First-principles data

Formula, System, Functional, Remark, Core-level O 1s binding-energy shift (relative to its element's mean in the defect-free film) [eV]
amorphous InGaZnO4, "O atom (neighbours Zn at 1.96 Å (which has 4 O), Zn at 1.97 Å (4 O), In at 2.06 Å (4 O); 2.31 Å from the defect) at interstitial H (charge -1; as H on metal; nearest metals In at 1.8 Å, Zn at 2.0 Å, In at 2.2 Å, In at 2.7 Å and Zn at 2.8 Å)", r²SCAN ΔSCF, "not checked against measurements; a learned potential made the glass; usually not the lowest form at this charge; without the cell's charged background, about 0.2 eV higher per unit of positive charge", -0.80